First-principles data

1. tetragonal ordered Ba0.5Sr0.5FBr (No. 99): PET-MAD-S 1.6 (machine-learned potential) E_f -3.49 eV/atom
2. Ca2CuZnO4 (P4/mmm): SevenNet-l3i5 (machine-learned potential) E_f -1.76 eV/atom
3. trigonal Sr3Al2MoO9 (No. 164): rMS-RPBEl E_f -2.64 eV/atom
4. tetragonal RuNiCu (No. 99): SevenNet-0 (machine-learned potential) E_f 0.21 eV/atom
5. trigonal ordered Cd0.5Hg0.25Zn0.25Te (No. 156): DFT (LDA) E_f -0.31 eV/atom
6. tetragonal RhIr2Mg3 (No. 123): DFT (r2SCAN) E_f -0.35 eV/atom
7. cubic NbRh2Cu (No. 225): r2SCAN-L E_f -0.37 eV/atom
8. tetragonal TiRh2In (No. 123): MS-PBEl E_f -0.71 eV/atom
9. monoclinic NaAgGa2S2Te2 (No. 5): hybrid DFT (HSE06) E_f -0.68 eV/atom
10. tetragonal CuNiSn (No. 131): AM05 (remark: doubtful: it includes the strain energy of another functional's geometry) E_f -0.12 eV/atom
11. tetragonal Mg2PtZn (No. 123): DFT-PBEsol E_f -0.47 eV/atom
12. rhombohedral BaSnF6 (barium hexafluorostannate) (No. 148): DFT-PBEsol E_f -3.10 eV/atom